Computed values

## low quartz (SiO$_{2}$), Pb-on-Si substitution, spin state with total moment 0 μB for defect charge 0 and 1 μB for defect charge -1
HSE06 + one-dimensional multiphonon theory results
remark: depends on where the coupling is taken; such values missed their lab check badly, and real capture can be far faster
electron-capture cross section of the 0 charge state at 300 K, direct multiphonon process: 2.9e-20 cm²
electron-capture cross section of the 0 charge state at 150 K, direct multiphonon process: 1.5e-20 cm²
electron-capture cross section of the 0 charge state at 450 K, direct multiphonon process: 6.8e-20 cm²
C$_{n}$ (300 K, direct multiphonon capture, defect charge q = 0 before capture): 4.9e-13 cm³/s
local Arrhenius activation energy of the electron-capture cross-section σ$_{n}$ at about 300 K, trap charge 0 before capture: 0.04 eV

## zinc-blende GaP in No. 216, Ru-on-Ga substitution, spin state with total moment 2 μB for defect charge -1 and 3 μB for defect charge -2
HSE06 + one-dimensional multiphonon theory results
remark: the spin is unsure; such values missed their lab check badly, and real capture can be far faster
electron-capture cross section of the -1 charge state at 300 K, direct multiphonon process: 8.8e-18 cm²
electron-capture cross section of the -1 charge state at 150 K, direct multiphonon process: 8.7e-19 cm²
electron-capture cross section of the -1 charge state at 450 K, direct multiphonon process: 2.7e-17 cm²
C$_{n}$ (300 K, direct multiphonon capture, defect charge q = -1 before capture): 1.6e-10 cm³/s
local Arrhenius activation energy of the electron-capture cross-section σ$_{n}$ at about 300 K, trap charge -1 before capture: 0.08 eV

## 4H-SiC, Co in an interstitial position, spin state with total moment 1 μB for defect charge 0 and 0 μB for defect charge -1
DD-r2SCAN + one-dimensional multiphonon theory with HSE06 coupling results
remark: one charge is never the lowest (negative U); other routes probably dominate; such values missed their lab check badly, and real capture can be far faster
electron-capture cross section of the 0 charge state at 300 K, direct multiphonon process: 6e-20 cm²

## Si$_{2}$N$_{2}$O in No. 36, Zn-on-Si substitution, overall spin moment 2 μB when the defect charge is 0, 1 μB when it is -1, metastable arrangement when it is -1
HISS + one-dimensional multiphonon theory with HSE06 coupling results
remark: from an extrapolated curve; near or past the s-wave limit, so it only shows fast capture; such values missed their lab check badly, and real capture can be far faster
direct MPE hole capture cross section at 300 K (initial charge -1): 1.5e-14 cm²

## β-Si$_{3}$N$_{4}$ in No. 176, Ir-on-Si substitution, spin state with total moment 0 μB for defect charge -3 and 1 μB for defect charge -4
r2SCAN + one-dimensional multiphonon theory with HSE06 coupling results
remark: an unsure charge correction; other routes probably dominate; the repulsion is overstated; such values missed their lab check badly, and real capture can be far faster
electron-capture cross section of the -3 charge state at 300 K, direct multiphonon process: 3e-23 cm²

## monoclinic HfO$_{2}$, N in an interstitial position neighboring H in an interstitial position, overall spin moment 1 μB when the defect charge is +1, 0 μB when it is 0, metastable arrangement when it is 0
HSE06 + one-dimensional multiphonon theory results
remark: one charge is never the lowest (negative U); the host also self-traps holes; near or past the s-wave limit, so it only shows fast capture; depends on where the coupling is taken; such values missed their lab check badly, and real capture can be far faster
direct MPE hole capture cross section at 300 K (initial charge 0): 1.4e-15 cm²
direct MPE hole capture cross section at 150 K (initial charge 0): 1e-15 cm²
direct MPE hole capture cross section at 450 K (initial charge 0): 2e-15 cm²
hole capture coefficient C$_{p}$ at 300 K by direct multiphonon capture, initial charge state 0: 9.1e-09 cm³/s
E$_{a}$ of the hole-capture cross-section σ$_{p}$(T) around 300 K (initial charge state q = 0): 0.02 eV

## diamond cubic Si in No. 227, As in an interstitial position, spin state with total moment 0 μB for defect charge +1 and 1 μB for defect charge 0
DD-r2SCAN + one-dimensional multiphonon theory with HSE06 coupling results
remark: one vibration describes it poorly; such values missed their lab check badly, and real capture can be far faster
direct MPE hole capture cross section at 300 K (initial charge 0): 3.3e-15 cm²

## alpha-GaN, W-on-Ga substitution, spin state with total moment 0 μB for defect charge +3 and 1 μB for defect charge +2
HSE06 + one-dimensional multiphonon theory results
remark: from an extrapolated curve; other routes probably dominate; depends on where the coupling is taken; such values missed their lab check badly, and real capture can be far faster
electron-capture cross section of the +3 charge state at 300 K, direct multiphonon process: 2.7e-19 cm²
electron-capture cross section of the +3 charge state at 150 K, direct multiphonon process: 1.7e-19 cm²
electron-capture cross section of the +3 charge state at 450 K, direct multiphonon process: 7.1e-19 cm²
C$_{n}$ (300 K, direct multiphonon capture, defect charge q = +3 before capture): 7e-12 cm³/s
local Arrhenius activation energy of the electron-capture cross-section σ$_{n}$ at about 300 K, trap charge +3 before capture: 0.05 eV

## bixbyite In2O3 in Ia-3, Bi on In's site, on the In site with 6 O neighbours at a mean 2.19 Å, net spin 1 μB at charge +1 and 0 μB at charge 0
HISS + one-dimensional multiphonon theory with HSE06 coupling results
remark: near or past the s-wave limit, so it only shows fast capture; such values missed their lab check badly, and real capture can be far faster
electron-capture cross section of the +1 charge state at 300 K, direct multiphonon process: 3.7e-13 cm²

## InGaZnO$_{4}$ in No. 10, H in an interstitial position neighboring a Zn vacancy, ordered-cation model, N↑ − N↓ equivalent to 1 μB at q = 0 and 0 μB at q = -1
HISS + one-dimensional multiphonon theory with HSE06 coupling results
remark: one charge is never the lowest (negative U); such values missed their lab check badly, and real capture can be far faster
electron-capture cross section of the 0 charge state at 300 K, direct multiphonon process: 2.6e-19 cm²

## monoclinic ZrO2 in P21/c, Te on O's site, on the O site with 3 Zr neighbours at a mean 2.09 Å, net spin 0 μB at charge +2 and 1 μB at charge +1, in a metastable form at charge +1
HISS + one-dimensional multiphonon theory with HSE06 coupling results
remark: it has rearranged away from the named sites; one charge is never the lowest (negative U); from an extrapolated curve; near or past the s-wave limit, so it only shows fast capture; depends on where the coupling is taken; such values missed their lab check badly, and real capture can be far faster
electron-capture cross section of the +2 charge state at 300 K, direct multiphonon process: 9.5e-14 cm²

## wurtzite AlN in No. 186, C in an interstitial position, spin state with total moment 0 μB for defect charge +4 and 1 μB for defect charge +3
DD-r2SCAN + one-dimensional multiphonon theory with HSE06 coupling results
remark: one charge is never the lowest (negative U); the same atoms are lower as another defect; an unsure charge correction; the repulsion is overstated; such values missed their lab check badly, and real capture can be far faster
direct MPE hole capture cross section at 300 K (initial charge +3): 2.1e-23 cm²

## diamond (C), vacancy, spin state with total moment 1 μB for defect charge +1 and 0 μB for defect charge 0
r2SCAN + one-dimensional multiphonon theory with HSE06 coupling results
remark: the spin is unsure; may be a broken-symmetry spin state; other routes probably dominate; such values missed their lab check badly, and real capture can be far faster
direct MPE hole capture cross section at 300 K (initial charge 0): 1.8e-16 cm²

## alpha-Al2O3 in R-3c, interstitial C, net spin 0 μB at charge +4 and 1 μB at charge +3, in a metastable form at charge +4
HSE06 + one-dimensional multiphonon theory results
remark: the same atoms are lower as another defect; an unsure charge correction; the repulsion is overstated; such values missed their lab check badly, and real capture can be far faster
direct MPE hole capture cross section at 300 K (initial charge +3): 4.3e-23 cm²
direct MPE hole capture cross section at 450 K (initial charge +3): 4.3e-22 cm²
hole capture coefficient C$_{p}$ at 300 K by direct multiphonon capture, initial charge state +3: 3.4e-16 cm³/s
E$_{a}$ of the hole-capture cross-section σ$_{p}$(T) around 300 K (initial charge state q = +3): 0.16 eV

## HfSiO$_{4}$ in No. 141, H in an interstitial position, spin state with total moment 1 μB for defect charge 0 and 0 μB for defect charge -1
HSE06 + one-dimensional multiphonon theory results
remark: one charge is never the lowest (negative U); one vibration describes it poorly; other routes probably dominate; such values missed their lab check badly, and real capture can be far faster
direct MPE hole capture cross section at 300 K (initial charge -1): 2.3e-17 cm²
direct MPE hole capture cross section at 150 K (initial charge -1): 1.9e-17 cm²
direct MPE hole capture cross section at 450 K (initial charge -1): 4.9e-17 cm²
hole capture coefficient C$_{p}$ at 300 K by direct multiphonon capture, initial charge state -1: 1.4e-10 cm³/s
E$_{a}$ of the hole-capture cross-section σ$_{p}$(T) around 300 K (initial charge state q = -1): 0.03 eV

## ZB GaAs, Ga vacancy, spin state with total moment 3 μB for defect charge 0 and 2 μB for defect charge -1
DD-r2SCAN + one-dimensional multiphonon theory with HSE06 coupling results
remark: the spin is unsure; the carrier changes its orbital on the way; from an extrapolated curve; near or past the s-wave limit, so it only shows fast capture; such values missed their lab check badly, and real capture can be far faster
direct MPE hole capture cross section at 300 K (initial charge -1): 6.1e-13 cm²

## monoclinic Ga$_{2}$O$_{3}$, Tc-on-Ga substitution, Ga site with 6 O ligands, mean bond length 2.00 Å, net spin moment 3 μB when the charge is +1 and 2 μB when it is 0
HSE06 + one-dimensional multiphonon theory results
remark: other routes probably dominate; such values missed their lab check badly, and real capture can be far faster
electron-capture cross section of the +1 charge state at 300 K, direct multiphonon process: 1.1e-15 cm²
electron-capture cross section of the +1 charge state at 150 K, direct multiphonon process: 2.3e-15 cm²
electron-capture cross section of the +1 charge state at 450 K, direct multiphonon process: 6.6e-16 cm²
C$_{n}$ (300 K, direct multiphonon capture, defect charge q = +1 before capture): 2.4e-08 cm³/s
local Arrhenius activation energy of the electron-capture cross-section σ$_{n}$ at about 300 K, trap charge +1 before capture: -0.03 eV